Calculated properties

According to GGA-PBEsol, TiNbCAs(11-20) surface (P-3m1, No. 164) (film thickness 4.9 Å) has a specific surface energy of 2.48 J/m2.
According to r²SCAN+rVV10, neutral Al<sub>Fe</sub> in Fe<sub>2</sub>AlGe (Pm-3m, No. 221) (pure-element reservoirs, 32-atom supercell) (remark: doubtful: it includes the strain energy of another functional's geometry) has a formation energy of 0.61 eV.
According to GGA-PBEsol, neutral V<sub>K</sub> in KBaCoH<sub>6</sub> (F-43m, No. 216) (cell size N<sub>atoms</sub> = 36) has a net μ<sub>spin</sub> per cell of 1 μB and a highest spin magnetic moment among all atomic sites of 0.234 μB.
At the r²SCAN+D4 level, Bi substituting for Te in Ga4TeS3 (P3m1) (1 in 4) (remark: doubtful) shows a substitution energy E<sub>sub</sub> of 1.05 eV.
At the GGA-PBEsol level, neutral V<sub>S</sub> (site 1 of 2) in Y<sub>8</sub>CP<sub>3</sub>S<sub>4</sub> (R-3m, No. 166) (pure-element reservoirs, 32-atom supercell) shows a formation energy of 4.48 eV.
According to HSE03, In<sub>5</sub>Cl<sub>3</sub>I<sub>2</sub>(100) surface (C2/m, No. 12) (film thickness 12.7 Å) has a calculated minimum vertical band gap of 2.358 eV.
At the PET-OMat-S (machine-learned potential) level, Co substituting for Pd in PdAu3 (P63/mmc) (1 in 6) shows a substitution energy E<sub>sub</sub> of 1.20 eV.
At the GGA-PBEsol level, Fe<sub>Rh</sub> in ScTiRh (P4/nmm, No. 129) (1 in every 8 substituted) shows an electronic DOS in a window of about ±0.4 eV centered on the Fermi energy of 1.035 states/eV per atom.
At the WC level, K2HF (R-3m) shows a calculated band gap of 3.47 eV.
At the r²SCAN level, neutral Al<sub>Mo</sub> (next to 4 Al, 2 Cu and 8 Mo) in Mo<sub>5</sub>CuAl<sub>2</sub> (P-4m2, No. 115) (cell size N<sub>atoms</sub> = 32) shows a mean outward relaxation of the nearest neighbours around the defect of 0.003 angstrom and a largest displacement of a host atom of 0.070 angstrom.
Measurements on undoped In2S3 (β, I41/amd) find a band gap of 2.1 eV (indirect). According to HSE, Co<sub>In</sub> in epsilon-In<sub>2</sub>S<sub>3</sub> (1 in every 12 substituted) has a calculated largest eigenvalue gap in the neighborhood of the Fermi level of 1.723 eV and a calculated HOMO-LUMO energy gap ΔE<sub>HL</sub> of 1.723 eV.
At the r²SCAN level, Pb<sub>V</sub> in scheelite ScVO<sub>4</sub> (1 in every 4 substituted) shows a net μ<sub>spin</sub> per cell of 1 μB and a highest spin magnetic moment among all atomic sites of 0.221 μB.